Computed values

AMSET without the carriers' screening of phonons (r²SCAN's bands fitted to HSE06's, with spin-orbit coupling) predicts that Te8S (space group C2) (temperature: 600, bands: hse06, carriers: holes, doping: 19) has a mobility of holes at 600 K by AMSET of 29 cm²/(V s), a mobility of holes at 600 K by AMSET along the second-best axis of 35 cm²/(V s), a share of polar phonons in the pure crystal's scattering of holes at 600 K of 64 %, a rate at which polar phonons scatter holes in the pure crystal at 600 K of 50.9 per ps, a mobility with 10¹⁹ holes per cm³ at 600 K by AMSET of 25 cm²/(V s) and a conductivity with 10¹⁹ holes per cm³ at 600 K by AMSET of 40 S/cm.
AMSET without the carriers' screening of phonons (r²SCAN's bands fitted to HSE06's, with spin-orbit coupling) gives tetragonal Ga2IrZn (space group P42nm, no. 102) (temperature: 600, bands: hse06, carriers: holes, doping: 19) a mobility of holes at 600 K by AMSET of 72 cm²/(V s), a mobility of holes at 600 K by AMSET along the second-best axis of 32 cm²/(V s), a share of polar phonons in the pure crystal's scattering of holes at 600 K of 97 %, a rate at which polar phonons scatter holes in the pure crystal at 600 K of 59.8 per ps, a mobility with 10¹⁹ holes per cm³ at 600 K by AMSET of 67 cm²/(V s) and a conductivity with 10¹⁹ holes per cm³ at 600 K by AMSET of 109 S/cm.
AMSET without the carriers' screening of phonons (r²SCAN's bands fitted to HSE06's, with spin-orbit coupling) predicts that CsCuO2 (space group Cmcm) (temperature: 600, bands: hse06, carriers: holes, doping: 19) has a mobility of holes at 600 K by AMSET of 0.0 cm²/(V s), a mobility of holes at 600 K by AMSET along the second-best axis of 0.0 cm²/(V s), a share of polar phonons in the pure crystal's scattering of holes at 600 K of 99 %, a rate at which polar phonons scatter holes in the pure crystal at 600 K of 1242.8 per ps, a mobility with 10¹⁹ holes per cm³ at 600 K by AMSET of 0.0 cm²/(V s) and a conductivity with 10¹⁹ holes per cm³ at 600 K by AMSET of 1 S/cm.
AMSET without the carriers' screening of phonons (r²SCAN's bands fitted to HSE06's, with spin-orbit coupling) gives tetragonal Ag2GaInTe4 (space group I-4, no. 82) (temperature: 600, bands: hse06, carriers: holes, doping: 19) a mobility of holes at 600 K by AMSET of 45 cm²/(V s), a mobility of holes at 600 K by AMSET along the second-best axis of 43 cm²/(V s), a share of polar phonons in the pure crystal's scattering of holes at 600 K of 90 %, a rate at which polar phonons scatter holes in the pure crystal at 600 K of 66.0 per ps, a mobility with 10¹⁹ holes per cm³ at 600 K by AMSET of 36 cm²/(V s) and a conductivity with 10¹⁹ holes per cm³ at 600 K by AMSET of 58 S/cm.
AMSET without the carriers' screening of phonons (r²SCAN's bands fitted to HSE06's, with spin-orbit coupling) gives AuAlSnTe4 (space group C2) a mobility of holes at 600 K by AMSET of 15 cm²/(V s), a peak power factor with holes at 600 K by AMSET of 10.2 μW/(cm K²), a Seebeck coefficient with 10¹⁹ holes per cm³ at 600 K by AMSET of 428 μV/K, a peak figure of merit with holes at 600 K for an assumed lattice of 0.48, a mobility of holes at 600 K by AMSET along the second-best axis of 10 cm²/(V s) and a rate at which polar phonons scatter holes in the pure crystal at 600 K of 108.7 per ps.
AMSET without the carriers' screening of phonons (r²SCAN's bands fitted to HSE06's, with spin-orbit coupling) predicts that cubic Cu3VTe4 (copper vanadium telluride) (space group P-43m, no. 215) (temperature: 600, bands: hse06, carriers: holes, doping: 19) has a mobility of holes at 600 K by AMSET of 120 cm²/(V s), a mobility of holes at 600 K by AMSET along the second-best axis of 120 cm²/(V s), a share of polar phonons in the pure crystal's scattering of holes at 600 K of 91 %, a rate at which polar phonons scatter holes in the pure crystal at 600 K of 24.3 per ps, a mobility with 10¹⁹ holes per cm³ at 600 K by AMSET of 77 cm²/(V s) and a conductivity with 10¹⁹ holes per cm³ at 600 K by AMSET of 124 S/cm.
AMSET without the carriers' screening of phonons (r²SCAN's bands fitted to HSE06's, with spin-orbit coupling) predicts that ZrSnTe3 (space group Fddd) (temperature: 600, bands: hse06, carriers: holes, doping: 19) has a mobility of holes at 600 K by AMSET of 21 cm²/(V s), a mobility of holes at 600 K by AMSET along the second-best axis of 18 cm²/(V s), a share of polar phonons in the pure crystal's scattering of holes at 600 K of 96 %, a rate at which polar phonons scatter holes in the pure crystal at 600 K of 137.1 per ps, a mobility with 10¹⁹ holes per cm³ at 600 K by AMSET of 20 cm²/(V s) and a conductivity with 10¹⁹ holes per cm³ at 600 K by AMSET of 31 S/cm.
AMSET without the carriers' screening of phonons (r²SCAN's bands fitted to HSE06's, with spin-orbit coupling) predicts that rhombohedral InSbSi2Te6 (space group R3, no. 146) (temperature: 600, bands: hse06, carriers: holes, doping: 19) has a mobility of holes at 600 K by AMSET of 8 cm²/(V s), a mobility of holes at 600 K by AMSET along the second-best axis of 9 cm²/(V s), a share of polar phonons in the pure crystal's scattering of holes at 600 K of 88 %, a rate at which polar phonons scatter holes in the pure crystal at 600 K of 190.4 per ps, a mobility with 10¹⁹ holes per cm³ at 600 K by AMSET of 7 cm²/(V s) and a conductivity with 10¹⁹ holes per cm³ at 600 K by AMSET of 11 S/cm.
AMSET without the carriers' screening of phonons (r²SCAN's bands fitted to HSE06's, with spin-orbit coupling) predicts that tetragonal Cu2MgO4 (space group I41/amd, no. 141) has a mobility of holes at 600 K by AMSET of 1 cm²/(V s), a peak power factor with holes at 600 K by AMSET of 6.9 μW/(cm K²), a Seebeck coefficient with 10¹⁹ holes per cm³ at 600 K by AMSET of 617 μV/K, a peak figure of merit with holes at 600 K for an assumed lattice of 0.38, a mobility of holes at 600 K by AMSET along the second-best axis of 1 cm²/(V s) and a rate at which polar phonons scatter holes in the pure crystal at 600 K of 303.2 per ps.
AMSET without the carriers' screening of phonons (r²SCAN's bands fitted to HSE06's, with spin-orbit coupling) predicts that monoclinic BaS8Sn7 (space group Cm, no. 8) (temperature: 600, bands: hse06, carriers: holes, doping: 19) has a mobility of holes at 600 K by AMSET of 18 cm²/(V s), a mobility of holes at 600 K by AMSET along the second-best axis of 21 cm²/(V s), a share of polar phonons in the pure crystal's scattering of holes at 600 K of 94 %, a rate at which polar phonons scatter holes in the pure crystal at 600 K of 168.4 per ps, a mobility with 10¹⁹ holes per cm³ at 600 K by AMSET of 17 cm²/(V s) and a conductivity with 10¹⁹ holes per cm³ at 600 K by AMSET of 27 S/cm.
AMSET without the carriers' screening of phonons (r²SCAN's bands fitted to HSE06's, with spin-orbit coupling) predicts that tetragonal CdHg2S4Zn (space group I-42m, no. 121) (temperature: 600, bands: hse06, carriers: holes, doping: 19) has a mobility of holes at 600 K by AMSET of 7 cm²/(V s), a mobility of holes at 600 K by AMSET along the second-best axis of 7 cm²/(V s), a share of polar phonons in the pure crystal's scattering of holes at 600 K of 94 %, a rate at which polar phonons scatter holes in the pure crystal at 600 K of 294.3 per ps, a mobility with 10¹⁹ holes per cm³ at 600 K by AMSET of 7 cm²/(V s) and a conductivity with 10¹⁹ holes per cm³ at 600 K by AMSET of 11 S/cm.
AMSET without the carriers' screening of phonons (r²SCAN's bands fitted to HSE06's, with spin-orbit coupling) gives tetragonal AuGaTe4Zn2 (space group I-42m, no. 121) (temperature: 600, bands: hse06, carriers: holes, doping: 19) a mobility of holes at 600 K by AMSET of 56 cm²/(V s), a mobility of holes at 600 K by AMSET along the second-best axis of 55 cm²/(V s), a share of polar phonons in the pure crystal's scattering of holes at 600 K of 92 %, a rate at which polar phonons scatter holes in the pure crystal at 600 K of 59.8 per ps, a mobility with 10¹⁹ holes per cm³ at 600 K by AMSET of 46 cm²/(V s) and a conductivity with 10¹⁹ holes per cm³ at 600 K by AMSET of 74 S/cm.
AMSET without the carriers' screening of phonons (r²SCAN's bands fitted to HSE06's, with spin-orbit coupling) predicts that orthorhombic CdCu2Se2SiTe2 (space group Fmm2, no. 42) has a mobility of holes at 600 K by AMSET of 41 cm²/(V s), a peak power factor with holes at 600 K by AMSET of 24.3 μW/(cm K²), a Seebeck coefficient with 10¹⁹ holes per cm³ at 600 K by AMSET of 365 μV/K, a peak figure of merit with holes at 600 K for an assumed lattice of 0.60, a mobility of holes at 600 K by AMSET along the second-best axis of 31 cm²/(V s) and a rate at which polar phonons scatter holes in the pure crystal at 600 K of 70.4 per ps.
AMSET without the carriers' screening of phonons (r²SCAN's bands fitted to HSE06's, with spin-orbit coupling) predicts that c-hafnium(IV) nitride has a mobility of holes at 600 K by AMSET of 34 cm²/(V s), a peak power factor with holes at 600 K by AMSET of 12.7 μW/(cm K²), a Seebeck coefficient with 10¹⁹ holes per cm³ at 600 K by AMSET of 352 μV/K, a peak figure of merit with holes at 600 K for an assumed lattice of 0.54, a mobility of holes at 600 K by AMSET along the second-best axis of 34 cm²/(V s) and a rate at which polar phonons scatter holes in the pure crystal at 600 K of 62.1 per ps.
AMSET without the carriers' screening of phonons (r²SCAN's bands fitted to HSE06's, with spin-orbit coupling) gives CdZnSb2 (space group Pca21) (temperature: 600, bands: hse06, carriers: holes, doping: 19) a mobility of holes at 600 K by AMSET of 121 cm²/(V s), a mobility of holes at 600 K by AMSET along the second-best axis of 72 cm²/(V s), a share of polar phonons in the pure crystal's scattering of holes at 600 K of 96 %, a rate at which polar phonons scatter holes in the pure crystal at 600 K of 46.8 per ps, a mobility with 10¹⁹ holes per cm³ at 600 K by AMSET of 109 cm²/(V s) and a conductivity with 10¹⁹ holes per cm³ at 600 K by AMSET of 176 S/cm.
AMSET without the carriers' screening of phonons (r²SCAN's bands fitted to HSE06's, with spin-orbit coupling) gives orthorhombic InS (indium monosulfide) (space group Pnnm, no. 58) (temperature: 600, bands: hse06, carriers: holes, doping: 19) a mobility of holes at 600 K by AMSET of 15 cm²/(V s), a mobility of holes at 600 K by AMSET along the second-best axis of 14 cm²/(V s), a share of polar phonons in the pure crystal's scattering of holes at 600 K of 95 %, a rate at which polar phonons scatter holes in the pure crystal at 600 K of 173.6 per ps, a mobility with 10¹⁹ holes per cm³ at 600 K by AMSET of 13 cm²/(V s) and a conductivity with 10¹⁹ holes per cm³ at 600 K by AMSET of 21 S/cm.
AMSET without the carriers' screening of phonons (r²SCAN's bands fitted to HSE06's, with spin-orbit coupling) predicts that cubic BiNaTe2 (space group Fd-3m, no. 227) (temperature: 600, bands: hse06, carriers: holes, doping: 19) has a mobility of holes at 600 K by AMSET of 3 cm²/(V s), a mobility of holes at 600 K by AMSET along the second-best axis of 3 cm²/(V s), a share of polar phonons in the pure crystal's scattering of holes at 600 K of 97 %, a rate at which polar phonons scatter holes in the pure crystal at 600 K of 388.2 per ps, a mobility with 10¹⁹ holes per cm³ at 600 K by AMSET of 3 cm²/(V s) and a conductivity with 10¹⁹ holes per cm³ at 600 K by AMSET of 5 S/cm.
AMSET without the carriers' screening of phonons (r²SCAN's bands fitted to HSE06's, with spin-orbit coupling) gives monoclinic BiRuTe (space group P21/c, no. 14) (temperature: 600, bands: hse06, carriers: holes, doping: 19) a mobility of holes at 600 K by AMSET of 66 cm²/(V s), a mobility of holes at 600 K by AMSET along the second-best axis of 61 cm²/(V s), a share of polar phonons in the pure crystal's scattering of holes at 600 K of 96 %, a rate at which polar phonons scatter holes in the pure crystal at 600 K of 40.3 per ps, a mobility with 10¹⁹ holes per cm³ at 600 K by AMSET of 58 cm²/(V s) and a conductivity with 10¹⁹ holes per cm³ at 600 K by AMSET of 93 S/cm.
AMSET without the carriers' screening of phonons (r²SCAN's bands fitted to HSE06's, with spin-orbit coupling) gives monoclinic Cd2HgSb4Zn (space group P21, no. 4) (temperature: 600, bands: hse06, carriers: holes, doping: 19) a mobility of holes at 600 K by AMSET of 176 cm²/(V s), a mobility of holes at 600 K by AMSET along the second-best axis of 146 cm²/(V s), a share of polar phonons in the pure crystal's scattering of holes at 600 K of 95 %, a rate at which polar phonons scatter holes in the pure crystal at 600 K of 35.2 per ps, a mobility with 10¹⁹ holes per cm³ at 600 K by AMSET of 155 cm²/(V s) and a conductivity with 10¹⁹ holes per cm³ at 600 K by AMSET of 252 S/cm.
AMSET without the carriers' screening of phonons (r²SCAN's bands fitted to HSE06's, with spin-orbit coupling) gives tetragonal MgSb2Sn (space group I-42d, no. 122) (temperature: 600, bands: hse06, carriers: holes, doping: 19) a mobility of holes at 600 K by AMSET of 116 cm²/(V s), a mobility of holes at 600 K by AMSET along the second-best axis of 110 cm²/(V s), a share of polar phonons in the pure crystal's scattering of holes at 600 K of 86 %, a rate at which polar phonons scatter holes in the pure crystal at 600 K of 30.3 per ps, a mobility with 10¹⁹ holes per cm³ at 600 K by AMSET of 79 cm²/(V s) and a conductivity with 10¹⁹ holes per cm³ at 600 K by AMSET of 127 S/cm.
AMSET without the carriers' screening of phonons (r²SCAN's bands fitted to HSE06's, with spin-orbit coupling) gives Sr2MgBi2 (space group Cmc21) (temperature: 600, bands: hse06, carriers: holes, doping: 19) a mobility of holes at 600 K by AMSET of 30 cm²/(V s), a mobility of holes at 600 K by AMSET along the second-best axis of 28 cm²/(V s), a share of polar phonons in the pure crystal's scattering of holes at 600 K of 94 %, a rate at which polar phonons scatter holes in the pure crystal at 600 K of 125.3 per ps, a mobility with 10¹⁹ holes per cm³ at 600 K by AMSET of 27 cm²/(V s) and a conductivity with 10¹⁹ holes per cm³ at 600 K by AMSET of 43 S/cm.
AMSET without the carriers' screening of phonons (r²SCAN's bands fitted to HSE06's, with spin-orbit coupling) predicts that FeSi-type RuSi (space group P213) has a mobility of holes at 600 K by AMSET of 41 cm²/(V s), a peak power factor with holes at 600 K by AMSET of 129.7 μW/(cm K²), a Seebeck coefficient with 10¹⁹ holes per cm³ at 600 K by AMSET of 480 μV/K, a peak figure of merit with holes at 600 K for an assumed lattice of 2.13, a mobility of holes at 600 K by AMSET along the second-best axis of 41 cm²/(V s) and a rate at which polar phonons scatter holes in the pure crystal at 600 K of 27.4 per ps.
AMSET without the carriers' screening of phonons (r²SCAN's bands fitted to HSE06's, with spin-orbit coupling) predicts that rhombohedral CuLiPbRh2SnZr2 (space group R3m, no. 160) (temperature: 600, bands: hse06, carriers: holes, doping: 19) has a mobility of holes at 600 K by AMSET of 27 cm²/(V s), a mobility of holes at 600 K by AMSET along the second-best axis of 28 cm²/(V s), a share of polar phonons in the pure crystal's scattering of holes at 600 K of 92 %, a rate at which polar phonons scatter holes in the pure crystal at 600 K of 73.9 per ps, a mobility with 10¹⁹ holes per cm³ at 600 K by AMSET of 25 cm²/(V s) and a conductivity with 10¹⁹ holes per cm³ at 600 K by AMSET of 40 S/cm.
AMSET without the carriers' screening of phonons (r²SCAN's bands fitted to HSE06's, with spin-orbit coupling) predicts that orthorhombic NaSnTe3Y (space group Imm2, no. 44) (temperature: 600, bands: hse06, carriers: holes, doping: 19) has a mobility of holes at 600 K by AMSET of 20 cm²/(V s), a mobility of holes at 600 K by AMSET along the second-best axis of 9 cm²/(V s), a share of polar phonons in the pure crystal's scattering of holes at 600 K of 96 %, a rate at which polar phonons scatter holes in the pure crystal at 600 K of 220.2 per ps, a mobility with 10¹⁹ holes per cm³ at 600 K by AMSET of 19 cm²/(V s) and a conductivity with 10¹⁹ holes per cm³ at 600 K by AMSET of 30 S/cm.